amorphous Si3N4 with 4.3 NH2 and 4.3 NH per nm², bis(ethylbenzene)molybdenum adsorbed, 1.16 nm² cell | r2SCAN+rVV10 (remark: crowded by its periodic images; one patch of a glass that a learned potential made; the slab has a lower form) | dipole moment change per cell upon adsorption (positive end outward = positive) -0.03 e Å | zero-point vibrational energy correction to E$_{ads}$ 0.02 eV | ΔS$_{ads}$ (harmonic, 250 °C, 1 bar) -192 J/(mol K)
clean Pt(111), bis(cyclopentadienyl)ruthenium adsorbed, 1.07 nm² supercell | r2SCAN+rVV10 (remark: crowded by its periodic images; its electronic state is in doubt; the adsorbed molecule has a nearly broken bond) | dipole moment change per cell upon adsorption (positive end outward = positive) 1.10 e Å | change in work function upon adsorption -1.87 eV | zero-point vibrational energy correction to E$_{ads}$ -0.03 eV | ΔS$_{ads}$ (harmonic, 250 °C, 1 bar) -194 J/(mol K)
amorphous SiO2 with 4.1 OH per nm², H2 adsorbed on a full inhibitor layer of (dimethylamino)trimethylsilane (bound by SiMe3(NMe2) + H* → SiC3H9* + C2H7N; 2.8 per nm²), 1.45 nm² cell | r2SCAN+rVV10 (remark: one patch of a glass that a learned potential made; the slab has a lower form) | dipole moment change per cell upon adsorption (positive end outward = positive) 0.00 e Å | zero-point vibrational energy correction to E$_{ads}$ 0.02 eV | ΔS$_{ads}$ (harmonic, 250 °C, 1 bar) -42 J/(mol K)
bare Ir(111), tricarbonyl(trimethylenemethane)ruthenium adsorbed, 1.02 nm² cell | r2SCAN+rVV10 (remark: the adsorbed molecule has a nearly broken bond) | dipole moment change per cell upon adsorption (positive end outward = positive) 0.21 e Å | change in work function upon adsorption -0.39 eV | zero-point vibrational energy correction to E$_{ads}$ -0.04 eV | ΔS$_{ads}$ (harmonic, 250 °C, 1 bar) -206 J/(mol K)